Computed values

Compound  Space group  Case  Theory  Remark  Result
WSi2  I4/mmm  free-standing 0.39 nm thick (001) film, 3 atomic layers, both faces Si-terminated and cut 1.29 Å above the next W layer, 300 K, current along [110]  PBEsol + non-self-consistent spin-orbit coupling on rescaled r2SCAN geometries  not checked against measurements; a lower magnetic state may have been missed  ballistic conductance per unit width at E − EF = -0.2 eV 6.05 G₀/nm; ballistic conductance per unit width at E − EF = -0.1 eV 6.37 G₀/nm; ballistic conductance per unit width at E − EF = +0.1 eV 4.45 G₀/nm; ballistic conductance per unit width at E − EF = +0.2 eV 4.63 G₀/nm
wurtzite Al0.67Sc0.33N containing 8.33 at.% lanthanum relative to total cations  -  (0001) film, equibiaxial strain +2%, one SQS realization, cell contents Al28Sc16La4N48  GGA-PBEsol  the same calculation in r2SCAN+rVV10 missed its lab check  ε∞,⊥ 6.00; electronic dielectric constant along [0001] 6.24
Si2N2O glass  -  one He atom, passing through a ring of 5 Si, 4 N and 1 O at one cell's bottleneck, centered 2.1 Å from the nearest atom of the glass before gas insertion, closest approach He to N 2.23 Å  r2SCAN on r2SCAN+rVV10 geometries  not checked against measurements; a learned potential made the glass  permeation barrier (highest point on the lowest-barrier path through the glass, relative to the free gas) 0.95 eV; migration energy Em (deepest site to the peak of the lowest-barrier path across the glass) 0.87 eV
gas-phase reaction GaF3 + H2O → GaF2(OH) + HF  -  -  CCSD(T)//PBE0-D3(BJ)  not checked against measurements  reaction enthalpy at 298 K 10.3 kJ/mol
beta-Ga2O3  C2/m  cobalt substitutional on gallium (Co_Ga), charge -1, spin 3/2, on the Ga site with 6 O at a mean 2.00 Å, about Cs symmetry, nucleus: O with 2 Ga at 1.80 to 1.89 Å and 1 Co at 2.05 Å, 2.05 Å from the atom with the most spin, mean of 2 alike  HSE06 hybrid DFT  -  oxygen-17 hyperfine interaction tensor eigenvalue closest to zero -11.2 MHz; ¹⁷O principal hyperfine coupling constant (middle by magnitude) -12.3 MHz; ¹⁷O principal hyperfine coupling constant (largest in magnitude) -19.7 MHz; core spin-polarisation contribution to A_iso(¹⁷O) 1.71 MHz
hcp Ru(10-10) roughened by 0.25 monolayer of its own atoms on random lattice sites  -  mean of 2 samples, cut with its top layer 0.78 Å above the next, 92 Å² surface cell  r2SCAN + Boltzmann transport  this method missed its lab check  degree of diffuse electron scattering, 1 - p (0 when purely specular) 0.849; Δρ·d per surface, thick-film limit, averaged over current directions 5.74 μΩ cm nm; Δρ·d per surface, thick-film limit, I ∥ [1-210] 7.78 μΩ cm nm; Δρ·d per surface, thick-film limit, I ∥ [0001] 3.70 μΩ cm nm
monoclinic ZrO2  -  oxygen vacancy (V_O), charge -1, spin 1/2, on the O site with 4 Zr at a mean 2.21 Å, about C1 symmetry, nucleus: Zr with 6 O at 2.10 to 2.29 Å, with the most spin  HSE06 hybrid DFT  hardly checked against measurements for such a metal; much of the isotropic part may be the PAW potential's error; the isotropic part is numerically unsure by about 3 MHz; the orbital term is left out, and may be large; the isotropic part lacks core polarization  ⁹¹Zr isotropic hyperfine coupling constant 31.8 MHz
low-density non-crystalline InGaZnO4 (mass density 4.75 g/cm³)  -  In atom (bonded to 5 O; 3.98 Å from the defect) at an O vacancy holding one H (charge +1; as H on metal; the missing O was bonded to 2 In, 1 Ga and 1 Zn; nearest metals Zn at 2.1 Å, Ga at 2.2 Å, In at 2.6 Å, In at 2.7 Å and Ga at 3.3 Å)  r2SCAN meta-GGA  such values missed their lab check, which had only other elements; a learned potential made the glass  nuclear quadrupole interaction constant C_Q(¹¹⁵In) 218 MHz; quadrupolar asymmetry parameter ηQ 0.86